First-principles data

## ZnB₂C₈N₈ (zinc tetracyanoborate), neutral C-site vacancy (site 2 of 2) in a sheet, 19 atoms/cell
HSE results
remark: doubtful
electron affinity: 4.7 eV

## MnAs₂F₁₂, 2D form
HISS results
electron affinity: 5.0 eV

## In₂GaP₂As (100) [I4̄m2, No. 119], 8.2-Å-thick slab
LDA results
electron affinity: 4.1 eV

## KLi₂Sb (100) [Pmmn, No. 59], 14.2-Å-thick slab
HSE results
electron affinity: 2.5 eV

## In2SnSe [I-42d], (110) surface, 9.0 Å film
r²SCAN results
electron affinity: 3.9 eV

## In₅P₄As (100) [I4̄, No. 82], 14.0-Å-thick slab
HLE16 results
electron affinity: 4.2 eV

## Ag2Al2SSe3 [C2], (100) surface, 16.3 Å film
GGA-PBEsol results
electron affinity: 4.8 eV

## Sr2NF [Fd-3m], (001) surface, 13.2 Å film
HSE results
electron affinity: 1.2 eV

## RbNa₂Bi (010) [Pmmn, No. 59], 10.8-Å-thick slab
vdW-DF results
electron affinity: 2.0 eV

## MgPbSnSe₃ (112̄0) [P3m1, No. 156], 6.2-Å-thick slab
WC results
electron affinity: 4.1 eV

## Li₂SrAsH (100) [Cmcm, No. 63], 6.3-Å-thick slab
HSE results
electron affinity: 2.2 eV

## Cd₂Zn₃SSe₄ (100) [C2, No. 5], 18.2-Å-thick slab
r²SCAN results
electron affinity: 4.5 eV

## K₂CN₂ (potassium cyanamide) [C2/m, No. 12], (100) surface plane, 10.9-Å-thick slab
PBEsol+D3(BJ) results
electron affinity: 1.3 eV

## AgCoF4 [Cmmm], (010) surface, 7.2 Å film
r²SCAN results
remark: not the ground state
electron affinity: 7.0 eV

## AgGaTe₂ (silver gallium telluride) [P2₁/c, No. 14], (100) surface plane, 7.6-Å-thick slab
BEEF-vdW results
electron affinity: 3.7 eV

## FrPbBi (010) [Imm2, No. 44], 14.3-Å-thick slab
r²SCAN results
electron affinity: 2.7 eV

## Al₂B₂P₃As (112̄0) [P3m1, No. 156], 7.0-Å-thick slab
PBEsol+D3 results
electron affinity: 4.0 eV

## HfP₂O₆F₂ [P3̄m1, No. 164], 2D form, 3L
HISS+SOC results
electron affinity: 2.2 eV

## K₃VO₄ (potassium orthovanadate) [I4̄2m, No. 121], (100) surface plane, 11.1-Å-thick slab
HSE results
electron affinity: 1.2 eV

## CsMnBr₃ (cesium manganese bromide) [P6₃/mmc, No. 194], (101̄0) surface plane, 13.1-Å-thick slab
GGA-PBEsol results
remark: not the ground state
electron affinity: 3.4 eV

## SrThCl₆ (101̄0) [R3̄, No. 148], 5.9-Å-thick slab
GGA-PBEsol results
electron affinity: 3.3 eV

## ScInSe2 [R-3m], (11-20) surface, 3.9 Å film
MS2 results
electron affinity: 3.5 eV

## CoTeO₃ (cobalt tellurite) [Pnma, No. 62], (001) surface plane, 5.3-Å-thick slab
HSE results
remark: not the ground state
electron affinity: 2.8 eV

## Mg2TaN3, (100) film, about 10 Å thick ({11-20} on the underlying hexagonal axes), with Ca for the outermost Mg
LDA results
electron affinity: 1.4 eV

## KTe [P63/mmc], (11-20) surface, 5.6 Å film
HSE results
electron affinity: 2.0 eV

## InGaP₂ (010) [Pmc2₁, No. 26], 13.9-Å-thick slab
r²SCAN results
electron affinity: 3.9 eV

## Cs₂RbAsF₆ (110) [Fm3̄m, No. 225], 10.0-Å-thick slab
optB88-vdW results
electron affinity: 2.0 eV

## CsBi2F7, (100) film, about 7 Å thick (on the ordered crystal's own axes)
GGA-PBEsol results
electron affinity: 2.8 eV

## GeP (germanium phosphide), Si replacing P in a sheet, substitution level 1/18
r²SCAN results
remark: doubtful
electron affinity: 5.1 eV

## InAl2P3 [Cc], (010) surface, 5.9 Å film
r²SCAN results
electron affinity: 4.7 eV

## Mg₂Zn₃STe₄ (112̄0) [R3m, No. 160], 6.4-Å-thick slab
r²SCAN results
electron affinity: 3.3 eV

## AuBiO2, (001) film, about 12 Å thick (on the ordered crystal's own axes), with Y for the outermost Bi
HISS results
electron affinity: 2.2 eV